DFT results

Formula  Symmetry  System  Method  Result  observed
Al1 V4 W3  Im-3m, No. 229  -  r2SCAN  ρ_calc 11.32 g cm⁻³; formation energy with respect to competing phases 27 meV atom⁻¹; energy of cohesion 5.93 eV atom⁻¹; electronic DOS g(E_F) 0.35 per eV per atom  -
B36 Co1 Nb18 Ta9  Imm2, No. 44  nonmagnetic calculation  r2SCAN  ρ_calc 9.27 g cm⁻³; energy of cohesion 7.20 eV atom⁻¹; electronic DOS g(E_F) 0.284 per eV per atom  -
Ba1 Na1 Sn1  Imm2, No. 44  -  r²SCAN+rVV10  ρ_calc 4.48 g cm⁻³; formation energy with respect to competing phases 33 meV atom⁻¹; energy of cohesion 2.82 eV atom⁻¹  -
LaZrPd6  P4/mmm  -  r2SCAN  ρ_calc 10.46 g cm⁻³; formation energy with respect to competing phases 5 meV atom⁻¹; energy of cohesion 5.10 eV atom⁻¹; electronic DOS g(E_F) 0.20 per eV per atom  -
LiPt7  Fm-3m  -  r2SCAN  ρ_calc 19.25 g cm⁻³; formation energy with respect to competing phases -37 meV atom⁻¹; energy of cohesion 5.44 eV atom⁻¹; electronic DOS g(E_F) 1.09 per eV per atom  -
Cu2 Si1 Te3  Cc, No. 9  -  r²SCAN+rVV10  ρ_calc 5.80 g cm⁻³; formation energy with respect to competing phases 21 meV atom⁻¹; energy of cohesion 3.51 eV atom⁻¹  Cu2 Si1 Te3 (phase not stated): density = 5.47 g/cm³
Y3VO6  Ia-3  -  r²SCAN+U  ρ_calc 5.00 g cm⁻³; formation energy with respect to competing phases 96 meV atom⁻¹  -
O2 Sc2 Sr1  I4/mmm, No. 139  -  r²SCAN+rVV10  ρ_calc 2.99 g cm⁻³; formation energy with respect to competing phases 160 meV atom⁻¹; energy of cohesion 5.67 eV atom⁻¹; electronic DOS g(E_F) 0.43 per eV per atom  -
C1 Ti16  P-3m1, No. 164  nonmagnetic calculation  r2SCAN  ρ_calc 4.55 g cm⁻³; energy of cohesion 4.96 eV atom⁻¹; electronic DOS g(E_F) 0.668 per eV per atom  -
Mo1 Nb1 Ta1  Fmm2, No. 42  -  r2SCAN  ρ_calc 11.94 g cm⁻³; formation energy with respect to competing phases 67 meV atom⁻¹; energy of cohesion 6.74 eV atom⁻¹; electronic DOS g(E_F) 0.86 per eV per atom  -
Ca1 In2 Se4  R-3m, No. 166  -  r²SCAN+rVV10  ρ_calc 4.77 g cm⁻³; formation energy with respect to competing phases 34 meV atom⁻¹; energy of cohesion 3.73 eV atom⁻¹  -
Na2 Pd1 S2  Cmc2₁, No. 36  -  optB86b-vdW  ρ_calc 3.62 g cm⁻³; formation energy with respect to competing phases -27 meV atom⁻¹  -
Co13 Fe2  C2/m, No. 12  -  r2SCAN  ρ_calc 8.75 g cm⁻³; formation energy with respect to competing phases 5 meV atom⁻¹; energy of cohesion 4.77 eV atom⁻¹; electronic DOS g(E_F) 0.86 per eV per atom  -
Hf2Nb2C3  R-3m  -  r2SCAN  ρ_calc 10.41 g cm⁻³; formation energy with respect to competing phases 9 meV atom⁻¹; energy of cohesion 7.78 eV atom⁻¹; electronic DOS g(E_F) 0.24 per eV per atom  -
Cr2 O6 U1  P-31m, No. 162  -  r²SCAN+U  ρ_calc 7.25 g cm⁻³; formation energy with respect to competing phases -9 meV atom⁻¹  Cr2 O6 U1 (phase not stated): density = 7.31 g/cm³ (calculated from X-ray cell, powder X-ray diffraction)
rock-salt YN  Fm-3m  -  r²SCAN+rVV10  ρ_calc 5.87 g cm⁻³; formation energy with respect to competing phases -345 meV atom⁻¹; energy of cohesion 6.61 eV atom⁻¹  density = 5.9 g/cm³ (cubic, theoretical density), cohesive energy = 1197 kJ/mol (heats of formation)